First-principles data

With r²SCAN+rVV10, we obtain for the etch step (*Si)GeCl3 + Cl(g) → *Si• + GeCl4(g) (Cl• breaking the last Ge-Si back bond, from the Ge side) on mono-H-terminated Si(111), one H per top-layer Si (lateral cell area of 1.15 nm²) (remark: its electronic state is in doubt; the saddle covers only a later part of the step) a change in activation energy on including zero-point energy, with the barrier taken from the path's initial configuration of -0.01 eV.

With r²SCAN, we obtain for vacancy-mediated Ag diffusion in TiC (Fm-3m) (on the C sublattice, in a pair with one C vacancy) a net Bader charge of the Ag atom in the transition state of -0.49 e, a magnetic moment of Ag at the transition state of 0.0 μB, a relaxation volume at the saddle point of 20.7 Å³, a shortest Ag–C separation in the transition-state geometry of 2.27 Å and a shortest Ag–Ti separation in the transition-state geometry of 2.41 Å.

With r²SCAN, we obtain for a free-standing (110) slab, 0.75 nm thick, of CoSi2 (Fm-3m) (4-atomic-layer film with current flowing along [001] at 300 K) (remark: not checked against measurements) a ballistic Landauer conductance per width of 6.40 G₀/nm, a conductance per unit cross-section in the ballistic limit of 0.660 ×10¹⁵ S/m², a ratio of ballistic conductance per cross-sectional area to that of the bulk of 0.833 and a conductivity ratio σ/σ_bulk assuming equal, constant relaxation times of 0.455.

With r²SCAN+rVV10, we obtain for C on Se's site in free-standing monolayer GeSe (puckered) (remark: the carrier is lower when delocalised; an unsure charge correction; such values missed their lab check) a (+2/+1) charge transition level above the VBM of -0.48 eV, a (+2/+1) charge transition level below the CBM of 2.09 eV and a vacuum-referenced (+2/+1) charge transition level of -5.47 eV.

With harmonic transition-state theory on rev-vdW-DF2, we obtain for the Cl ligand transfer (C5H5)TiCl3(a) + AlCl2(a) → (C5H5)TiCl2(a) + AlCl3(a) on the γ-TiAl(110) facet terminated by aluminum (remark: this method missed its lab check on barriers; the program warned about an electronic state; the saddle is only one stage's, and another may be higher; a lower minimum lies just before the saddle; DFT didn't follow the whole path) a log10 of the forward rate constant in s⁻¹ at 200 °C, per site at unit coverages of 10.8, a log10 of the forward rate constant in s⁻¹ at 300 °C, per site at unit coverages of 11.0 and a log10 of the forward rate constant in s⁻¹ at 400 °C, per site at unit coverages of 11.2.

With detailed balance with unit sticking on rev-vdW-DF2, we obtain for MoOBr4(ads) on Si-terminated MoSi2(112), tetragonal phase (remark: this method missed its lab check on binding energies; the surface itself rearranges; some starts fell apart, so it may be short-lived) a log₁₀ of the desorption rate coefficient in s⁻¹ at 200 °C of -18.3, a log₁₀ of the desorption rate coefficient in s⁻¹ at 300 °C of -12.1 and a log₁₀ of the desorption rate coefficient in s⁻¹ at 400 °C of -7.7.

Calculations on the reaction Hf(NMe2)4 → HfC8H24N4* (in which the surface's N-Si bond parts; Hf(NMe2)4 = tetrakis(dimethylamido)hafnium) on a-Si3N4 with 4.3 NH2/nm² and 4.3 NH/nm² (lateral cell area: 1.16 nm²) with r²SCAN+rVV10 (remark: this method missed its lab check on barriers; its edge-sharing tetrahedra may be unusually reactive; one patch of a glass that a learned potential made; the slab has a lower form) yield an energy of the transition state with respect to the separated reactants of 0.07 eV.

With r²SCAN, we obtain for the complex formed by an As-on-N substitution and the F interstitial in wurtzite GaN (P63mc) (charge -1, atom: F with 3 Ga at 1.87 to 2.00 Å and 4 N at 2.27 to 2.40 Å, part of the defect) a ground-state q_Bader(F) of -0.84 e.

Calculations on Al(C2H5)3* on Al/Rh-terminated RhAl(110) with detailed balance with unit sticking on r²SCAN+rVV10//rev-vdW-DF2 (remark: the same calculation in rev-vdW-DF2 missed its lab check on binding energies) yield a log₁₀ of the desorption rate coefficient in s⁻¹ at 200 °C of -1.6, a log₁₀ of the desorption rate coefficient in s⁻¹ at 300 °C of 2.0 and a log₁₀ of the desorption rate coefficient in s⁻¹ at 400 °C of 4.5.

With CCSD(T)//PBE0-D3(BJ), we obtain for the gas-phase reaction Al(C2H5)F2 → Al(CH2)F2 + CH3 (remark: not checked against measurements) a reaction enthalpy at 298 K of 342.1 kJ mol⁻¹.

Calculations on the gas-phase dissociative electron attachment e⁻ + GaCl(OMe) → GaCl⁻ + OCH3 with CCSD(T)//ωB97X-D3(BJ) (remark: not checked against measurements) yield a thermochemical onset at 0 K of 1.32 eV.

With B3LYP-D4/C-PCM, we obtain for the first transition state in the aqueous cleavage of the Si-N bond of Si(OH)3-NH2 (a cluster model of silicon nitride) by HF with H3O⁺ (3 further explicit waters, etchant at 1 mol/L, its parts already together, associative path; at this point: Si-F forms and H transfer) a r(Si–N_leaving) of 1.847 Å, an imaginary-mode frequency ν_i (magnitude) of 114 1/cm, a forming Si–F bond distance of 2.477 Å and an angle between the forming bond and the leaving-group bond of 171 °.

With r²SCAN, we obtain for ZrO2:Ba (Pca2₁, 6.25% cation-site substitution, 3.12% of O sites vacant for charge balance) ((001) layer biaxially strained by 0%, one Zr30Ba2O62 quasirandom cell, no configurational averaging) (remark: not checked against measurements) a mean strain-clamped static permittivity, electronic plus ionic of 27.1, a static dielectric constant normal to the film at fixed strain of 30.5, a tr(ε_∞)/3 of 4.95, an ε_aa(0) at fixed strain, a being the long axis of 23.8, a clamped static relative permittivity along b of 27.0 and a static dielectric constant along the polar c axis at fixed strain of 30.5.

Calculations on a capacitor at V = 0 (film: wurtzite Al0.67Sc0.33N (0001), both electrodes: TiN (111) with Ti termination) (8 cation planes thick, ordered alloy with zigzag chains of the rarer cation, rock-salt TiN strained to fit the film, abrupt single-domain model, with 1/3 N removed for each outermost cation at its top interface, polarized toward the top interface) with LDA on r²SCAN+rVV10 geometries (remark: not checked against measurements; the electrode is strained by up to 5.6%) yield an E_⊥ in the film (normal to the film plane, negative if opposing P) of -0.5 MV/cm.

With r²SCAN+rVV10//rev-vdW-DF2, we obtain for Mo(N(CH3)2)3 adsorbed on Mo/N-terminated β-Mo2N(001) (remark: the same calculation in rev-vdW-DF2 missed its lab check) a formation energy taking Mo(s), CH4(g), NH3(g) and H2(g) as the reference states of 3.32 eV.

Calculations on a neutral F atom interacting with a neutral Fe atom in vacuum (lowest state found, E(AB) − E(A) − E(B)) with scalar-relativistic r²SCAN (remark: not checked against measurements) yield an interaction energy ΔE_int at 1.5 Å of -3.800 eV.

Calculations on a shorted capacitor of wurtzite Ga0.67Sc0.33N (0001) between N-ended TiN(111) electrodes (8 cation planes thick, ordered alloy with zigzag chains of the rarer cation, rock-salt TiN strained to fit the film, abrupt single-domain model) with RPBE on r²SCAN+rVV10 geometries (remark: the same calculation in r2SCAN+rVV10 missed its lab check; includes any change in the interface's bonding) yield a Φ_n(P away from electrode) − Φ_n(P toward electrode) of 0.57 eV.

With LAK on r²SCAN geometries, we obtain for a Ga atom (bonded to 5 O; 2.79 Å from the defect) at interstitial H (charge +1; as a hydroxyl; nearest metals Zn at 2.2 Å, Ga at 2.5 Å, Ga at 2.8 Å, Zn at 2.8 Å and In at 3.0 Å) in amorphous multicomponent oxide with In, Ga and Zn cations in a mole ratio of 3:1:2 (remark: such values missed their lab check; a learned potential made the glass) a ⁷¹Ga quadrupole coupling C_Q (eQV_zz/h) of -16.2 MHz.

Calculations on the reaction AlH2(Cp)* → AlH2* + (Cp)* on Al/Sc-terminated Al3Sc(111) with rev-vdW-DF2 (remark: this method puts whole depositions too far uphill) yield a ΔE_rxn (species adsorbed separately) of -0.98 eV.

Calculations on the reaction SiH2Cl2(g) → SiHCl2* + H* (dissociative adsorption) at two neighbouring atoms of a step's edge (bare C and bare C) on stepped 4H-SiC(0001) surface with bilayer steps, H-terminated except at the reaction site (2.62 nm² slab cell) with rev-vdW-DF2//r²SCAN+rVV10 (remark: not checked against measurements) yield an adsorption energy prior to reaction, negative for binding of -0.30 eV and a product energy referenced to the separated reactants of -3.70 eV.

Calculations on a vacancy of N at the 180° domain wall on (10-10) in wurtzite AlN (the zigzag inversion boundary IDB*, at +4% biaxial strain across the polar axis, charge +1, one defect per 94 Å² of wall) with PBEsol on r²SCAN+rVV10 geometries (remark: not checked against measurements; uncorrected for its images' field, which can attract the wall) yield a trapping energy of the defect at the domain wall, positive if attractive of 0.138 eV and a defect energy offset between the two domains, magnitude of 0.000 eV.

With LDA, we obtain for polar orthorhombic (Pca21) ZrO2 with In on 3.12% of the cation sites and Ta on 3.12% of the cation sites (stress-free, one quasi-random Zr30InTaO64 cell) (remark: not checked against measurements) a unit-cell parameter a of 5.213 Å, a unit-cell parameter b of 5.013 Å and a cell parameter c of 5.030 Å.

Calculations on a Fe-on-Zr substitution in monoclinic ZrO2 (charge +2, spin 3, about C1 symmetry, nucleus: O with 1 Fe at 2.06 Å and 3 Zr at 2.12 to 2.24 Å, 2.06 Å from the atom with the most spin) with HSE06 yield an atomic p spin population ρ_p (PAW sphere) of 0.096 electrons.

Calculations on the mean line of the regular Hf atoms 3 to 5.5 Å from the metal in the monoclinic HfO2(001) in a stack of metal-insulator-metal stack (monoclinic HfO2(001), TaC(001) electrodes) with PBEsol on r²SCAN geometries (remark: one small model of the interface; the frozen core made Hf's shifts 21% too large in test molecules) yield a site-to-site standard deviation of the initial-state Hf 4f binding energy shift of 0.35 eV.